Computed values

Task: estimate the ωB97M-V//ωB97X-D3(BJ) result for the gas-phase dissociative electron attachment e⁻ + InMe(tBu) → InMe⁻ + tBu (remark: not checked against measurements).
Answer: reaction threshold energy from thermochemistry at 0 K 0.54 eV

Q: What does r²SCAN+rVV10 give for tetragonal (P42/nmc) HfO2 with Al on 12.5% of the cation sites and compensating vacancies on 3.12% of the O sites, with the dopants clustered on neighbouring sites (Hf28Al4O62 supercell, cell shape and volume relaxed to zero stress) (remark: not checked against measurements; the tetragonal cell is distorted, and is tetragonal only on average)?
A: The K_VRH is 164 GPa and the Hill-averaged shear modulus is 65 GPa.

Q: What does DFT-r2SCAN give for an In atom (bonded to 6 O; 2.85 Å from the defect) at an O vacancy holding two H (charge 0; as two H on metals; the missing O was bonded to 2 In, 1 Ga and 1 Zn; nearest metals Ga at 1.7 Å, Zn at 2.1 Å, In at 2.5 Å, In at 2.8 Å and Ga at 2.9 Å) in low-density amorphous InGaZnO4 (5.53 g/cm³) (remark: not checked against measurements; a learned potential made the glass; with the core hole its sign may differ)?
A: The In 1s binding energy shift without final-state effects, relative to the In average in the defect-free film is -0.10 eV and the initial-state contribution to the In 1s binding energy shift, referenced to the same atom with no defect present is -0.28 eV.

Task: estimate the harmonic transition-state theory on optB88-vdW//rev-vdW-DF2 result for the reaction Al(Me-amd)(CH3)2* → Al(Me-amd)(CH3)* + CH3* on Rh(111) (Me-amd: N,N'-dimethylacetamidinate) (remark: the same calculation in rev-vdW-DF2 missed its lab check on barriers).
Answer: base-10 logarithm of the forward reaction rate constant in s⁻¹ at 200 °C 10.2, base-10 logarithm of the forward reaction rate constant in s⁻¹ at 300 °C 10.7, base-10 logarithm of the forward reaction rate constant in s⁻¹ at 400 °C 11.0, log10 of the reverse rate coefficient in s⁻¹ per surface site at 300 °C, for unit coverages of the reacting species 7.4 and reactive sticking coefficient at 300 °C (log10) 0.0